Simulation summary

* (0 0 1)-oriented PtCu$_{4}$ surface (I4/m), slab thickness = 7.4 Å: optB88-vdW theoretical band gap 0.00 eV
* PbZrO3 (R-3): LDA theoretical band gap 2.86 eV
* (1 0 0)-oriented La$_{4}$CoTe$_{2}$ surface (I4/mmm), slab thickness = 12.1 Å: r²SCAN+rVV10 theoretical band gap 0.00 eV
* thallous nitrite (P3$_{1}$21): HSE06 theoretical band gap 2.91 eV